Simulation summary

The reaction [C2H3O2]* + Ru(C6H6)(chd) → [C2H3O2]Ru(C6H6)* + chd (Ru(C6H6)(chd) = (benzene)(1,3-cyclohexadiene)ruthenium) at a full inhibitor layer of acetic acid (bound by AcOH + OH* → C2H3O2* + H2O; 3.4 per nm²), less one molecule per cell, on amorphous SiO2 surface with an OH density of 4.1 nm⁻² (1.45 nm² cell, gas at 10 Pa) was studied in transition-state theory on rev-vdW-DF2//r2SCAN+rVV10 (remark: not checked against measurements; from a constrained structure, not a true saddle; one patch of a glass that a learned potential made; other bonds change too; the constraint may raise the top; the slab has a lower form; the true top may be higher; with estimated vibrations), where its log₁₀ of the net reaction rate per surface site (s⁻¹) at 150 °C, side reactions ignored equals -30.4, its log₁₀ of the net reaction rate per surface site (s⁻¹) at 250 °C, side reactions ignored equals -24.9 and its log₁₀ of the net reaction rate per surface site (s⁻¹) at 350 °C, side reactions ignored equals -21.1.